Calculated properties

| Crystal | Method | Volume change on adding the dopant [Å^3] | Energy change remaining after removal of the dopant [eV] | Magnitude of the residual volume change after removing the dopant [Å^3] |
|---|---|---|---|---|
| As_Ge at the a-Ti0.50(Si,Ge)0.50/Si0.5Ge0.5 contact (plane 1, site 2, 2 Ge + 2 Si neighbours, sample 7) | DFT (r2SCAN) | 0.715 | 5e-05 | 0.14 |
| Ga for Ge in the film (site 15, with 5 Ti, 2 Ge and 2 Si as neighbours) at a contact of amorphous Ti0.50(Si,Ge)0.50 on Si0.5Ge0.5, wide sample 4 | DFT (r2SCAN) | -1.48 | 3e-05 | 0.00053 |
| Ga_Si at the a-Ti0.50Si0.50/Si contact (sample 23, plane 1, site 1, neighbours: 1 Ti, 4 Si) | DFT (r2SCAN) | -0.175 | -5e-05 | 0.0062 |
| amorphous Ti0.50Si0.50 contact on Si (sample 17) with B at void site 1 of the film, next to 1 Ti and 6 Si atoms | DFT (r2SCAN) | 1.14 | -0.00016 | 0.019 |
| amorphous Ti0.50(Si,Ge)0.50 contact on Si0.5Ge0.5 (sample 3) with B next to 3 Ti, 3 Ge and 1 Si atoms at void site 3 of the film | DFT (r2SCAN) | 5.99 | -0.00081 | 0.75 |
| P impurity occupying Si site 1 in the amorphous Ti0.50Si0.50 contact film on Si (sample 4, neighbouring atoms: 1 Ti and 3 Si) | DFT (r2SCAN) | -2.37 | 0.00012 | 0.022 |
| substitutional antimony impurity at the Si0.5Ge0.5/amorphous Ti0.33(Si,Ge)0.67 junction (sample 4, atomic plane 2, germanium site 4, adjacent to 1 titanium, 3 germanium and 1 silicon atoms) | DFT (r2SCAN) | 7.63 | 0.00072 | 0.24 |
| P for Si in plane 1 (site 1, with 1 Ti, 1 Ge and 2 Si as neighbours) at a contact of amorphous Ti0.50(Si,Ge)0.50 on Si0.5Ge0.5, sample 3 | DFT (r2SCAN) | 7.18 | -0.0010 | 1.0 |